formula & system & method & remark & core-level Si 2p3/2 binding-energy shift (relative to Si bonded to 3 H and N in gaseous SiH3(NEt2)) [eV] \\
\hline
amorphous HfO$_2$ with a surface OH density of 6.7 nm⁻² & Si atom (bonded to 3 H and N) of intact adsorbed SiH3(NEt2), coverage = 0.84/nm2 & PBEsol ΔSCF on r2SCAN+rVV10 geometries & not checked against measurements; one small patch, and a learned potential made the glass & -0.93 \\